Calculated properties

r²SCAN run on Fe2CoAlC [#123], external pressure of 6 GPa finished: magnetic moment = 1.01 Bohr magnetons per atom
vdW-DF-cx run on SrCoCu4 [#187] finished: magnetic moment = 0.14 Bohr magnetons per atom
r²SCAN run on WCo12 [#204] finished: magnetic moment = 1.51 Bohr magnetons per atom
r²SCAN run on Fe3Pb4 [#12], at the lattice parameters of Fe3Sn4 finished: magnetic moment = 0.00 Bohr magnetons per atom
PBEsol run on TiCoPtZn [#119] finished: magnetic moment = 0.00 Bohr magnetons per atom
HSE06 run on CoNi12Au3 [#123], at the lattice parameters of CoNi12Cu3 (remark: doubtful: the cell isn't fully relaxed) finished: magnetic moment = 0.75 Bohr magnetons per atom
PBEsol run on BaFe2SnO6 [#123] finished: magnetic moment = 0.64 Bohr magnetons per atom
OFR2 run on NaLiCuF6 [P-31c] finished: magnetic moment = 0.11 Bohr magnetons per atom
r²SCAN0 run on trirutile Cr2TeO6, magnetic ordering: ferromagnetic finished: magnetic moment = 0.67 Bohr magnetons per atom
HSE06 run on MnCoPd2Pt8 [#107] finished: magnetic moment = 0.43 Bohr magnetons per atom
PBEsol+SOC run on Ba2IrO4 [#10] finished: magnetic moment = 0.06 Bohr magnetons per atom
BEEF-vdW run on MnFePt2Ni4 [#25] finished: magnetic moment = 1.23 Bohr magnetons per atom
rev-vdW-DF2+SOC run on CdI2-type vanadium(IV) telluride, uniaxially strained by +1% along [0001], zero transverse strain finished: magnetic moment = 0.26 Bohr magnetons per atom
WC run on Pt7Ni [Fm-3m] finished: magnetic moment = 0.24 Bohr magnetons per atom
PBEsol run on IrCo3CuAl3 [#99] finished: magnetic moment = 0.44 Bohr magnetons per atom
r²SCAN run on Pd3Ni2 [C2/c], spins ferromagnetic finished: magnetic moment = 0.55 Bohr magnetons per atom